{"compound": "FePt2Zn", "space_group": "P4/mmm", "method": "DFT (r2SCAN)", "DOS at EF with SOC [per eV per atom]": 0.40, "E_coh (SOC) [eV/atom]": 4.55}
{"compound": "Sc2Pt9Zn", "space_group": "P4/mmm, No. 123", "method": "DFT (r2SCAN)", "L*": 81, "a* coordinate in CIELAB color space": -2, "b* value": -6, "chroma in the CIE L*a*b* colour space": 7}